DFT results

YNi<sub>6</sub>P<sub>4</sub> [P-6m2]
functional: DFT (r2SCAN)
phonon-limited resistivity at 300 K: 34.2 μΩ cm